amorphous SiO2 surface bearing 4.1 OH groups per nm², reaction O-H* + O-SiI3* → (O)2SiI2* + HI (later ligand exchange; following O-H* + SiI4 → O-SiI3* + HI; the grafted Si is bonded to one O of the surface), surface cell area 1.45 nm²; ωB97M-V//r2SCAN+rVV10 with a CCSD(T) cluster correction (remark: r2SCAN+rVV10 missed its lab check on barriers; one patch of a glass that a learned potential made); activation barrier 1.41 eV; ΔE‡_rev (adsorbed products) 1.46 eV